First-principles data

When a gallium-for-silver substitution (site 1 of 2) in silver orthothiophosphate in Pmn21, No. 31 (substituted fraction x = 1/12) is calculated with DFT-r2SCAN, the substitution energy is 0.40 eV.

We ran r2SCAN+D3(BJ)-ATM on a (110)-oriented TiV2 surface in I4/mmm, No. 139 (t_film = 8.6 Å) and found that its WF is 4.71 eV.

We ran DFT (LDA) on the (110) surface of YSO in Cmce (7.7 Å film) and found that its E_vac − E_VBM is 4.56 eV.

We ran DFT-HSE06 on a neutral chromium-on-titanium antisite in TiV2Cr in P4/mmm, No. 123 (32-atom host supercell, chemical potentials taken from the elemental phases) (remark: doubtful: it includes the strain energy of another functional's geometry) and found that its defect formation energy is 1.37 eV.

We ran DFT-PBEsol on a chlorine-for-carbon substitution (site 1 of 2) in Ta4AlC3 MAX phase (4.17% Cl doping) and found that its density of states N(E) averaged over approximately EF ± 0.4 eV is 0.325 states/eV per atom.

When HfPtNiZn in I-4m2 is calculated with DFT-PBEsol, the computed VBM–CBM gap is 0.00 eV.

When a titanium-for-antimony substitution in famatinite (Cu3SbS4) (substituted fraction x = 1/4) is calculated with DFT-r2SCAN, the substitution energy is -3.60 eV.

We ran DFT-r2SCAN on a neutral Ca vacancy (site 2 of 2) in SrCa2YPd in P4/mmm (30-atom cell, from the pure elements) and found that its defect formation energy is 1.34 eV.

We ran DFT-HSE06 on Pb substituting for Bi in Fr2AgBiI6 in Fm-3m (1 in 4) (remark: doubtful) and found that its substitution energy is 0.23 eV.

When MgTi4InC2 in P-6m2 is calculated with DFT-r2SCAN, the unit-cell parameter a is 3.113 Å and the lattice parameter c is 14.55 Å.

When the neutral iridium vacancy in Y2IrNiAl in Imm2, No. 44 (30-atom host supercell, chemical potentials taken from the elemental phases) is calculated with BEEF-vdW (remark: doubtful: it includes the strain energy of another functional's geometry), the defect formation energy is 2.58 eV.

We ran DFT-r2SCAN on the neutral sodium vacancy in BNT in R3, No. 146 (40 atoms/cell) and found that its avg. 1NN radial relaxation around the defect (+ outward, − inward) is 0.071 Å and its greatest distance moved by any host atom is 0.148 Å.

When a neutral Al vacancy (next to 6 Al, 2 Pd and 6 Ru) in Ru3PdAl4 in Pmmm (32-atom cell) is calculated with DFT-r2SCAN, the density of states N(E) averaged over approximately EF ± 0.4 eV is 0.607 states/eV per atom.

When an antimony-for-zinc substitution in ilmenite-type zinc metatitanate in R-3, No. 148 (substituted fraction x = 1/8) is calculated with r2SCAN+D3(BJ)-ATM, the cell spin magnetic moment is 1 Bohr magnetons and the largest atomic spin magnetic moment is 0.120 Bohr magnetons.

When a (110)-oriented Al2CS surface in I-42d, No. 122 (t_film = 7.1 Å) is calculated with r2SCAN+D3(BJ), the E_vac − E_CBM is 3.48 eV.

When a (100)-oriented Ru4NiSi5 surface in C2/m, No. 12 (t_film = 17.6 Å) is calculated with TM, the density of states N(E) averaged over approximately EF ± 0.2 eV is 0.458 states/eV per atom.

We ran DFT-r2SCAN on an indium-for-scandium substitution (12-fold site) in Sc3AsTe in P21/m, No. 11 (substituted fraction x = 1/18) and found that its density of states N(E) averaged over approximately EF ± 0.4 eV is 0.696 states/eV per atom.

We ran DFT-PBEsol on TaNb12Sb3 in Pmmm, No. 47 and found that its bulk modulus K is 186 GPa.

When neutral interstitial boron in La2Ir3CuP4 in P-4m2, No. 115 (30 atoms/cell) is calculated with HISS, the density of states N(E) averaged over approximately EF ± 0.4 eV is 0.246 states/eV per atom.

We ran DFT-HSE06 on the (11-20) surface of SrMgIrO6 in P312 (10.4 Å film) and found that its E_vac − E_VBM is 6.46 eV.

When CoPt2Cu in R3m, No. 160 is calculated with EAM (force field), the elastic constant C44 is 53.99 GPa, the VRH Poisson's ratio is 0.360, the longitudinal wave velocity of the polycrystalline aggregate is 4.110 km s⁻¹, the polycrystalline shear wave velocity is 1.921 km s⁻¹ and the θD from the mean sound velocity is 272.2 K.

When SrN6 (Fddd) is measured, the formation enthalpy is 8.8 kJ/mol (298 K). We ran DFT-r2SCAN on SrN6 in Fddd, No. 70 and found that its formation enthalpy is -0.23 eV/atom.

When a neutral manganese-on-iridium antisite in MnIr3 in Pm-3m, No. 221 (32 atoms/cell) is calculated with DFT-r2SCAN, the density of states N(E) averaged over approximately EF ± 0.4 eV is 0.956 states/eV per atom, the degree of spin polarisation around EF is 52.88 %, the cell spin magnetic moment is 22.55 Bohr magnetons and the largest atomic spin magnetic moment is 3.600 Bohr magnetons.

We ran r2SCAN-L on Ag5PdAl in P1, No. 1 (remark: doubtful: it includes the strain energy of another functional's geometry) and found that its E_mix (ref. Ag6Al and Pd6Al, both R-3) is -29.89 meV/atom.